Simulation summary

We ran PBE+D3(BJ) on an ultrathin sheet of Pb3MgI8 (P2/m) (2-layer stack) and found that its hole mass (harmonic mean over directions) is 1.521 m_e. When ZnSn2O3 (C2/m) is calculated with GGA-PBEsol, the hole mass (harmonic mean over directions) is 0.746 m_e. When MgZnCd4O6 (Cm) is calculated with LAK, the hole mass (harmonic mean over directions) is 0.531 m_e. When an ultrathin sheet of CdTeMoO6 (P-42_1m) (number of layers: 1) is calculated with SCAN, the hole mass (harmonic mean over directions) is 3.714 m_e. We ran r2SCAN+D3(BJ) on Mo2S3Te (Cm) and found that its hole mass (harmonic mean over directions) is 0.953 m_e. We ran rev-vdW-DF2 on SrCsBrCl2 (P4mm) (remark: doubtful) and found that its hole mass (harmonic mean over directions) is 1.998 m_e. We ran GGA-PBE on Be4Ca2As3P (Cm) and found that its hole mass (harmonic mean over directions) is 0.233 m_e, its shear modulus (Hill average) is 49.96 GPa, its Young's modulus (Hill average) is 122.1 GPa, its highest zone-centre vibration of the computed cell is 505.2 cm⁻¹, its energy of mixing from CaBe2P2 and CaBe2As2 in the P-3m1 structure is 3.736 meV/atom and its Poisson's ratio (Hill average) is 0.222. We ran GGA-PBEsol on AlGaIn2N4 (Cm) and found that its hole mass (harmonic mean over directions) is 0.290 m_e. We ran GGA-PBE on Cs4Ag2SbBi (Amm2) and found that its hole mass (harmonic mean over directions) is 1.445 m_e. When Ruddlesden-Popper CdRb2Cl4 is calculated with MS2, the hole mass (harmonic mean over directions) is 0.785 m_e. We ran GGA-PBE on NiTiSi (F-43m) and found that its hole mass (harmonic mean over directions) is 1.128 m_e, its shear modulus (Hill average) is 92.73 GPa, its Young's modulus (Hill average) is 232.3 GPa, its elastic constant C11 is 262.8 GPa and its elastic constant C12 is 103.3 GPa. We ran GGA-PBEsol on BiVLiNaO6 (R3) (remark: doubtful) and found that its hole mass (harmonic mean over directions) is 1.664 m_e.